First-principles data

1. B4N2PAs (space group No. 156): HSE06 hybrid DFT (remark: doubtful: it includes the strain energy of another functional's geometry) E_form -0.08 eV per atom
2. indium yttrium selenide InYSe2 (space group No. 15): WC N(E) within ~0.2 eV of E_F 0.333 states/eV per atom
3. platinum palladium telluride Pt3PdTe8 (space group No. 166): HSE06+D3(BJ) computed band gap E_g 0.00 eV
4. CaSbO3 (space group No. 148): r2SCAN+D3(BJ) ρ_calc 5.013 g/cc, average nearest-neighbour interatomic distance 2.143 Å, unit-cell parameter a 5.748 Å, unit-cell parameter c 14.58 Å, avg. 1NN shell distance (O site) 2.099 Å